Simulation summary

BaCuF4 (Cmc21)
functional: GGA-PBEsol
DOS within ~0.4 eV of E<sub>F</sub>: 0.325 states/eV per atom

Re1 Te8 W3 (P-6m2), pressure: 1.5 GPa
functional: r²SCAN
remark: doubtful
DOS within ~0.4 eV of E<sub>F</sub>: 0.269 states/eV per atom